P substituting for S in AgCu2TiS4 (I-42m) (1 in 16) was studied in r2SCAN+SOC, where its mean density of states in a window of roughly ±0.4 eV centred on E_F equals 0.467 states/eV per atom.

Within MS0, a Nb_Ta center (next to 3 S and 3 Se) in trigonal ordered HfTaS0.5Se3.5 (P3m1, no. 156) (1 in 6) is found to have a mean density of states in a window of roughly ±0.4 eV centred on E_F of 0.346 states/eV per atom.

TaNb3W2C3 (P3m1) was studied in HSE06, where its mean density of states in a window of roughly ±0.4 eV centred on E_F equals 0.303 states/eV per atom.

monoclinic NiPt2Mg8 (C2/m, no. 12) was studied in PBEsol, where its mean density of states in a window of roughly ±0.4 eV centred on E_F equals 0.389 states/eV per atom.

BaPdN (P42/mmc) was studied in LDA, where its mean density of states in a window of roughly ±0.4 eV centred on E_F equals 0.433 states/eV per atom.

Within mBEEF, Ru6CoAg (P4/mmm) is found to have a mean density of states in a window of roughly ±0.4 eV centred on E_F of 1.175 states/eV per atom.

Within HSE12s, an As_Te center (next to 1 Sn, 1 Ti and 1 Zr) in monoclinic SnTiZr2Te8 (P2/m, no. 10) (1 in 16) is found to have a mean density of states in a window of roughly ±0.4 eV centred on E_F of 0.348 states/eV per atom.

Sc4C2SbAs (Amm2) was studied in OFR2, where its mean density of states in a window of roughly ±0.4 eV centred on E_F equals 0.293 states/eV per atom.

Within HSE06, a Ga_Fe center (next to 9 Fe and 3 Mn) in trigonal Co2Fe2Mn (P3m1, no. 156) (25% Ga) is found to have a mean density of states in a window of roughly ±0.4 eV centred on E_F of 0.348 states/eV per atom, a near-E_F spin polarization of -39.15 %, a net magnetic moment of the simulation cell (spin only) of 25.42 μB and a largest local magnetic moment (spin contribution) of 4.051 μB.

Within v2-sregTM, In7AsSb6 (R3m) is found to have a mean density of states in a window of roughly ±0.4 eV centred on E_F of 0.066 states/eV per atom.

A neutral Pt-on-Te antisite (site 3 of 4) in Pt4SSe3Te4 (Pm) (24-atom cell) was studied in rev-vdW-DF2, where its mean density of states in a window of roughly ±0.4 eV centred on E_F equals 0.323 states/eV per atom.

Within r²SCAN, a Ru_Fe center (site 3 of 3) in trigonal Ni4Co3Fe3 (P3m1, no. 156) (11.1% Ru) is found to have a mean density of states in a window of roughly ±0.4 eV centred on E_F of 0.834 states/eV per atom, a near-E_F spin polarization of -59.39 %, a net magnetic moment of the simulation cell (spin only) of 47.98 μB and a largest local magnetic moment (spin contribution) of 2.900 μB.

Within PBEsol, a N_i (q = 0) center in rhombohedral AlTi2C (R-3m, no. 166) (28-atom cell) is found to have a mean density of states in a window of roughly ±0.4 eV centred on E_F of 0.472 states/eV per atom.

Within BEEF-vdW, a V_Al (q = 0) center (site 2 of 5) in monoclinic Al10Cu2Pt3 (C2/m, no. 12) (45-atom cell) (remark: doubtful: the k-mesh, or the interpolation on it, may be too coarse) is found to have a mean density of states in a window of roughly ±0.4 eV centred on E_F of 0.369 states/eV per atom.

A Ca_Pd (q = 0) center in trigonal Pd2Ca6Ge (P31m, no. 157) (27-atom cell) was studied in PBEsol, where its mean density of states in a window of roughly ±0.4 eV centred on E_F equals 0.681 states/eV per atom.

Within BEEF-vdW, MgYCu2 (Fm-3m) is found to have a mean density of states in a window of roughly ±0.4 eV centred on E_F of 0.667 states/eV per atom.